| formula | symmetry | case | functional | remark | result |
|---|---|---|---|---|---|
| hexagonal Sc2NbB6 | P6/mmm | - | r²SCAN | - | cell volume per atom 9.6 Å^3/atom |
| cubic Ba2IrPdO6 | Fm-3m | on the lattice of Ba2IrNiO6 | PBEsol+U | - | net spin moment 0.32 μ_B/atom |
| SrLaS2F | P4/nmm | - | r²SCAN+SOC | - | cell volume per atom 24.3 Å^3/atom |
| tetragonal Li2AlBSe4 | I-4 | - | HISS | without LO-TO splitting | top zone-centre optical mode 603 cm^-1 |
| trigonal CsScCdCl6 | P312 | - | PBEsol | - | E_f -1.85 eV per atom |
| tetragonal Ti3Te2 | I4/mmm | on the lattice of Hf3Te2 | r²SCAN+D3(BJ) | - | DOS near EF (about ±0.2 eV) 0.891 states/eV per atom |
| tetragonal RhIr2 | I4/mmm | - | r²SCAN | - | phonon-limited basal-plane resistivity at room temperature 5.245 micro-ohm cm; e-ph resistivity at room temperature (I ∥ c) 6.323 micro-ohm cm; EPC constant λ 0.403; electron MFP at room temperature 8.287 nm |
| Ga5N3P2 | R-3m | - | r²SCAN+SOC | - | DOS near EF (about ±0.2 eV) 0.208 states/eV per atom |
| InGa5P3Sb3 | P3m1 | -3% biaxial strain in the (11-20) plane | PBEsol | without LO-TO splitting | top zone-centre optical mode 366 cm^-1 |
| orthorhombic ZrCoZn | Imma | - | PBEsol | - | min. optical phonon freq. at Γ (imag. as negative) 32.07 cm^-1 |
| Rb5BrI4 | I4/mmm | - | PET-MAD-S 1.6 (machine-learned potential) | - | elastic stiffness constant C44 3.92 GPa; VRH Poisson's ratio 0.243; speed of sound (longitudinal, polycrystalline) 2.366 km s⁻¹; transverse wave speed cT in a polycrystalline solid 1.379 km s⁻¹; θD from elastic constants 124.5 K |
| tetragonal ZrPdGe2 | P4/nmm | - | HSE06 | - | E_f -0.70 eV per atom |